Calculated properties

At the optB88-vdW level, Nb4SbSe8 in F-43m (remark: doubtful: it includes the strain energy of another functional's geometry) shows a formation enthalpy of -0.69 eV/atom. According to WC, tetragonal MoO5V in P4/n, tetragonal (remark: doubtful: it includes the strain energy of another functional's geometry) has a formation enthalpy of -2.14 eV/atom. According to rMS-RPBEl, tetragonal Au2Ga2Y in I4/mmm, tetragonal (remark: doubtful: it includes the strain energy of another functional's geometry) has a formation enthalpy of -0.70 eV/atom. At the DFT-r2SCAN level, orthorhombic AuCuPd5Sn in Amm2, orthorhombic shows a formation enthalpy of -0.29 eV/atom. At the MACE-MPA-0 (machine-learned potential) level, monoclinic ordered Ta1.5Nb0.5NiSi2 in Cm, monoclinic shows a formation enthalpy of -0.66 eV/atom. At the DFT-HSE06 level, monoclinic AsH2Rb4SbSn2 in Pm, monoclinic shows a formation enthalpy of -0.34 eV/atom. According to PET-OMat-S (machine-learned potential), NaLi3Au4Br8 in R-3m has a formation enthalpy of -0.92 eV/atom. According to DFT-PBEsol, hexagonal AsHfOs in P-62m, hexagonal has a formation enthalpy of -0.60 eV/atom. According to DFT-PBEsol, Ti2TaP in Cmcm has a formation enthalpy of -0.86 eV/atom. At the SCAN level, hexagonal Bi2GaTa3Zr3 in P-62m, hexagonal (remark: doubtful: the cell's symmetry or starting geometry may have kept it from a lower structure) shows a formation enthalpy of -0.24 eV/atom. According to r2SCAN+D3(BJ), an isolated sheet of monoclinic Cl4NaOOs in C2/m, monoclinic (layer count 1) has a formation enthalpy of -1.10 eV/atom. At the MACE-MPA-0 (machine-learned potential) level, monoclinic I2OY2 in C2/m, monoclinic (remark: doubtful: it includes the strain energy of another functional's geometry) shows a formation enthalpy of -2.09 eV/atom. At the DFT-HSE06 level, orthorhombic ordered Hg0.2Zn0.8Te in Imm2, orthorhombic shows a formation enthalpy of -0.54 eV/atom. According to WC, cubic ordered Mg0.75Hg0.25Te in P-43m, cubic has a formation enthalpy of -0.65 eV/atom. According to DFT-HSE06, hexagonal AlCuLu in P-62m, hexagonal (remark: doubtful: it includes the strain energy of another functional's geometry) has a formation enthalpy of -0.48 eV/atom. At the PET-MAD-S 1.6 (machine-learned potential) level, trigonal BaCd6N6Sr2 in P-31m, trigonal shows a formation enthalpy of -0.13 eV/atom. According to DFT-r2SCAN, AlBi2Se4 in Pbam has a formation enthalpy of -0.47 eV/atom. According to MACE-MPA-0 (machine-learned potential), Hf4Mn2FeCo5 in C2/m has a formation enthalpy of -0.37 eV/atom. According to SCAN, orthorhombic HgKSnTe4Tl in I222, orthorhombic (remark: doubtful: it includes the strain energy of another functional's geometry) has a formation enthalpy of -0.44 eV/atom. According to vdW-DF, monoclinic ordered Ba0.75Sr0.25 in C2/m, monoclinic (remark: doubtful: it includes the strain energy of another functional's geometry) has a formation enthalpy of 0.16 eV/atom. According to r2SCAN+D3(BJ)-ATM, monoclinic IrP2 in P21/c, monoclinic has a formation enthalpy of -0.85 eV/atom. According to DFT-r2SCAN, tetragonal Al4LaSc5 in P4/mmm, tetragonal has a formation enthalpy of -0.39 eV/atom. At the mBEEF level, tetragonal Bi4LaLu3O4S8 in I4mm, tetragonal (remark: doubtful: it includes the strain energy of another functional's geometry) shows a formation enthalpy of -1.79 eV/atom. At the DFT-HSE06 level, tetragonal O4Pb3 (remark: doubtful: it includes the strain energy of another functional's geometry) shows a formation enthalpy of -0.96 eV/atom. In experiments on it, the formation enthalpy is -171.7 kcal/mol (red lead, 298 K). At the DFT-PBEsol level, triclinic ordered Hg0.5Zn0.5Se0.125S0.125Te0.75 in P1, triclinic shows a formation enthalpy of -0.28 eV/atom. At the rev-vdW-DF2 level, monoclinic ordered ZrSe0.75Te1.25 in Pm, monoclinic shows a formation enthalpy of -1.07 eV/atom. According to rev-vdW-DF2, TaMo2S6 in Cm has a formation enthalpy of -1.09 eV/atom. According to DFT-PBEsol, monoclinic CdO6Ta2 in C2/m, monoclinic has a formation enthalpy of -2.53 eV/atom. According to DFT-HSE06, orthorhombic ordered Cd0.5Zn0.5O in Pna21, orthorhombic has a formation enthalpy of -1.28 eV/atom. According to DFT-HSE06, tetragonal HfIn3Sc2 in P4/mmm, tetragonal (remark: doubtful: it includes the strain energy of another functional's geometry) has a formation enthalpy of -0.41 eV/atom. According to PET-MAD-S 1.6 (machine-learned potential), tetragonal RuSi2Ti2 in P4/mbm, tetragonal has a formation enthalpy of -0.84 eV/atom. At the DFT-HSE06 level, orthorhombic ordered Y3RhAl0.5In2.5Ge2 in Amm2, orthorhombic (remark: doubtful: it includes the strain energy of another functional's geometry) shows a formation enthalpy of -0.91 eV/atom.